| crystal | symmetry | system | functional | remark | result |
|---|---|---|---|---|---|
| aqueous silicon oxynitride etch step in which water breaks the Si-N bond of the model cluster Si(OSiH3)2(NH2)-NHSiH3 with the help of NH3 | - | 3 further explicit waters, etchant at 1 mol/L, associative path | ωB97M-V/C-PCM//B3LYP-D4 | this method missed its lab check | ΔG(TS4) vs. separated reactants (H transfer, 25 °C) 63.0 kJ mol⁻¹; ΔG of adduct intermediate IM4 with respect to the separate reactants at 25 °C 41.4 kJ mol⁻¹; Gibbs energy change from the separated reactants to the fifth transition state (Si–N bond rupture) at 25 °C 43.5 kJ mol⁻¹; Gibbs free energy of the product complex relative to the separated reactants at 25 °C -12.2 kJ mol⁻¹ |
| α-quartz silicon dioxide | P3221 | Ga replacing Si adjacent to As replacing Si (GaSi–AsSi), charge +1, spin 1/2, about C1 symmetry, nucleus: Si with 4 O at 1.59 to 1.70 Å, 1.7 Å from the atom with the most spin | DFT-HSE06 | HSE06, which gave the structure, may spread the hole too far | spin-up minus spin-down electron count in the atom's Voronoi cell -0.013 electrons; atomic s spin population ρ_s (PAW sphere) -0.004 electrons; p-orbital spin population in the atom's PAW sphere -0.010 electrons; d-orbital spin population in the atom's PAW sphere -0.004 electrons |
| gas-phase ligand exchange Nb((CH3)3CN)(N(CH3)2)3 + SiH2I2 → Nb((CH3)3CN)(N(CH3)2)2I + SiH2IN(CH3)2 | - | - | transition-state theory with Eckart tunneling on ωB97M-V//ωB97X-D3(BJ) | not checked against measurements; overstated, as the saddle lies below the reactants | log10 of the ratio of reaction rate to collision rate at 100 °C in the high-pressure limit -2.3; log10 of the ratio of reaction rate to collision rate at 200 °C in the high-pressure limit -3.5; log10 of the ratio of reaction rate to collision rate at 300 °C in the high-pressure limit -4.2; log10 of the ratio of reaction rate to collision rate at 400 °C in the high-pressure limit -4.6 |
| surface-fluorinated bixbyite In2O3(111) (F coverage: 3.4 atoms/nm²) | - | ligand transfer F* + Al(CH3)3 → CH3* + AlF(CH3)2, which hands CH3 to a top In atom (originally bonded to 3 O and 3 F; already with 2 CH3 in place of as many F; already 2.7 Å from its original site), 1.78 nm² cell | ωB97M-V//r²SCAN+rVV10 | r2SCAN+rVV10 missed its lab check on barriers; a higher saddle may lie on the way | transition-state energy relative to the separated reactants -1.05 eV |
| wurtzite aluminium nitride | - | Pt replacing Al (PtAl), charge -2, spin 1/2, about C1 symmetry, nucleus: N with 3 Al at 1.80 to 1.85 Å and 1 Pt at 2.18 Å, 2.18 Å from the atom with the most spin | DFT-HSE06 | - | smallest-magnitude principal value of the ¹⁴N hyperfine tensor 5.70 MHz; ¹⁴N HFC principal value A_ii (second largest in magnitude) 5.92 MHz; principal ¹⁴N hyperfine coupling constant of largest magnitude 20.5 MHz; core-polarization contribution to the ¹⁴N isotropic hyperfine coupling constant -4.52 MHz |
| amorphous SiCN:H dielectric whose H atomic fraction is 21% (represented by Si46N32C26H28) | - | reaction Si-H + HBr → Si-Br + H2 of one molecule with one Si-H bond, at one 1.49 Å bond picked for a low transition state, with the attacked Si bonded to 1 H and 3 C, and the leaving H to 1 Si | PBE0-D3(BJ) on r²SCAN+rVV10 geometries | the glass is a bond-switching model; this glass's gap and easiest reactions may be those of defects | theoretical HOMO–LUMO gap at Γ of the initial molecule-free cell 4.65 eV; theoretical zone-center band gap of the supercell with the intact molecule next to the reaction site 4.64 eV; theoretical E_g (Γ point, TS) 4.31 eV; theoretical cell bandgap at the Γ point after the reaction 4.62 eV |
| amorphous Si2N2O with 1.7 NH2, 3.4 OH and 3.4 NH per nm², after adsorbing 5.1 HCl per nm² | - | 1.18 nm² cell | HSE06//r²SCAN+rVV10 | a rebuilt layer, which a real surface needn't reach; one patch of a glass that a learned potential made; the starting surface has a lower form | highest occupied state of the slab's upper half relative to the vacuum level -7.42 eV; local LUMO energy in the slab's upper half (vacuum level as zero) -1.52 eV |
| restructured variant of non-crystalline Si3N4 carrying both NH and F | - | one impact of a neutral 5 eV H atom, incident along the normal, aimed at a point 0.1 Å from the highest Si atom, on a line that passes 0.69 Å from F 0.6 Å above the top and 0.10 Å from Si 0.8 Å below the top, slab at 0 K, depths below the host's highest atom, negative above it | r²SCAN molecular dynamics | one trajectory, not a mean; a learned potential made the glass | instantaneous depth of the bombarding particle 0.3 fs into the trajectory -3.41 Å; instantaneous depth of the bombarding particle 2.3 fs into the trajectory -2.78 Å; instantaneous depth of the bombarding particle 4.4 fs into the trajectory -2.15 Å; instantaneous depth of the bombarding particle 6.6 fs into the trajectory -1.53 Å; instantaneous depth of the bombarding particle 9.5 fs into the trajectory -0.98 Å; instantaneous depth of the bombarding particle 12.3 fs into the trajectory -0.70 Å |
| a-InGaO (In:Ga = 2:1) | - | In atom (bonded to 5 O; 2.75 Å from the defect) at interstitial H (charge -1; as a hydroxyl; nearest metals Ga at 2.6 Å, In at 2.7 Å, In at 2.7 Å, In at 2.8 Å and Ga at 3.0 Å) | DFT-r2SCAN | such values missed their lab check, which had only other elements; a learned potential made the glass; it may ionize in a larger cell; metals trap two of the electrons, and in HSE06 such forms are almost never as stable as charge +1; the sign means little, as η is near 1 | ¹¹⁵In quadrupolar coupling constant C_Q 106 MHz; asymmetry η_Q of the quadrupole coupling tensor 0.96 |
| 4H-SiC | P63mc | Ta on Si's site, 4H polytype, charge -1, spin 1, on the quasi-cubic site of Si, about C3v symmetry, nucleus: Ta with 5 C at 2.07 to 2.77 Å, part of the defect and with the most spin | DFT-HSE06 | - | spin-up minus spin-down electron count in the atom's Voronoi cell 1.061 electrons; atomic s spin population ρ_s (PAW sphere) 0.180 electrons; p-orbital spin population in the atom's PAW sphere -0.002 electrons; d-orbital spin population in the atom's PAW sphere 0.954 electrons; atomic f spin population ρ_f (PAW sphere) 0.001 electrons |
| a-InGaO (In:Ga = 3:1) | - | In atom (bonded to 5 O; to 6 O without the defect; 2.45 Å from the defect) at an O vacancy (charge +2; the missing O was bonded to 3 In and 1 Ga; nearest metals In at 2.1 Å, Ga at 2.4 Å, In at 2.5 Å, In at 2.7 Å and Ga at 3.3 Å) | DFT-r2SCAN | not checked against measurements; a learned potential made the glass; without the cell's charged background, about 0.2 eV higher per unit of positive charge; with the core hole its sign may differ | initial-state indium 1s core-electron binding energy minus its mean value in the film without defects 0.09 eV; In 1s BE shift (initial state only, same atom, defective minus pristine) 0.32 eV |
| •N=Si2 center near the interface of Si3N4 on Si(001) | - | 1.6 Å into the amorphous Si3N4 from interface 1, total charge 0, reaction: N-H → bare N + H in a nearby bond | HISS + transition-state theory with a kT/h prefactor | one path at one site in one model; the bonds that change differ from those named; not checked against measurements | log10 of the zero-point-energy-corrected forward reaction frequency in Hz (s⁻¹) at 125 °C -17.6; log10 of the zero-point-energy-corrected forward reaction frequency in Hz (s⁻¹) at 400 °C -4.9 |